Calculated properties

Crystal	Space group	experimental value	Theory	Result
RuCrP	Pnma	-	HSE06	computed least direct gap 0.50 eV
ReNa$_{2}$Rb$_{3}$O$_{6}$	C2/m	-	HSE06	computed least direct gap 3.77 eV; computed band gap with spin-orbit coupling 3.56 eV; computed least direct gap with spin-orbit coupling 3.70 eV
Na3AsSe3	P213	-	HSE06	computed least direct gap 2.89 eV; computed band gap with spin-orbit coupling 2.76 eV
IrEuRbH$_{6}$	F$\bar{4}$3m	-	HSE06	computed least direct gap 2.73 eV; computed band gap with spin-orbit coupling 2.45 eV
BaSr2O3	Immm	-	HSE06	computed least direct gap 3.96 eV; computed band gap with spin-orbit coupling 3.90 eV
NbInF$_{6}$	Fm$\bar{3}$m	-	HSE06	computed least direct gap 3.94 eV; computed band gap with spin-orbit coupling 3.90 eV
PtCuLa$_{4}$Ra$_{2}$O$_{10}$	Cmmm	-	HSE06	computed least direct gap 3.29 eV; computed band gap with spin-orbit coupling 3.16 eV
Tc$_{2}$SrBa$_{3}$N$_{6}$	P$\bar{3}$m1	-	HSE06	computed least direct gap 2.52 eV; computed band gap with spin-orbit coupling 2.49 eV
RuPbF$_{5}$	C2/c	-	HSE06	computed least direct gap 2.68 eV
C$_{6}$H$_{5}$BrN$_{2}$O$_{2}$	Pna2$_{1}$	-	HSE06	computed least direct gap 2.84 eV; computed band gap with spin-orbit coupling 2.83 eV
CdCuLiF$_{6}$	P$\bar{3}$1c	-	HSE06	computed least direct gap 3.80 eV
C15H13N5O	P-1	-	HSE06	computed least direct gap 4.87 eV; computed band gap with spin-orbit coupling 4.85 eV
CH4EuNaO7P2	P21/c	-	HSE06	computed least direct gap 3.20 eV
La4As2O4S5	P1	-	HSE06	computed least direct gap 2.75 eV; computed band gap with spin-orbit coupling 2.62 eV
Fe3O2F4	Pm	-	HSE06	computed least direct gap 1.89 eV
SrNaBr$_{2}$Cl	Cmcm	-	r2SCAN+rVV10	computed least direct gap 5.14 eV
YTiSbO6	P-31c	-	HSE06	computed least direct gap 4.81 eV; computed band gap with spin-orbit coupling 4.75 eV; computed least direct gap with spin-orbit coupling 4.81 eV
SnGaAgSe$_{4}$	I$\bar{4}$	SnGaAgSe4 (tetragonal): band gap = 1.7 eV	HSE06	computed least direct gap 1.75 eV; computed band gap with spin-orbit coupling 1.63 eV; computed least direct gap with spin-orbit coupling 1.63 eV
V$_{3}$BaO$_{8}$	P2$_{1}$/m	-	HSE06	computed least direct gap 3.07 eV
VUBa$_{3}$S$_{6}$	R$\bar{3}$c	-	HSE06	computed least direct gap 2.09 eV
Mo$_{2}$GaTlO$_{8}$	P$\bar{3}$m1	-	r²SCAN	computed least direct gap 4.51 eV; computed band gap with spin-orbit coupling 4.39 eV
NbFr$_{2}$Br$_{5}$Cl	I4mm	-	HSE06	computed least direct gap 1.51 eV
AgNa$_{2}$RbO$_{2}$	Pnnm	-	HSE06	computed least direct gap 3.27 eV; computed band gap with spin-orbit coupling 3.16 eV
BeGeSb$_{2}$	I$\bar{4}$2d	-	GW (G0W0 from HSE06)	computed least direct gap 1.15 eV; quasiparticle weight at valence top 0.79; quasiparticle weight at conduction bottom 0.80